Calculated properties

| Compound | Case | Functional | Remark | Reaction energy per H for filling the vacancy from H2 gas (negative = favorable), charge state 0 when empty and +1 when filled, Fermi level at the CBM [eV] | Reaction energy per H for filling the vacancy from H2 gas (negative = favorable), charge state +2 when empty and +1 when filled, Fermi level at the CBM [eV] |
|---|---|---|---|---|---|
| H-occupied O vacancy in amorphous In-Sn oxide with In:Sn = 5:1 | site average | HISS | a learned potential made the glass; not checked against measurements | -0.85 | -0.06 |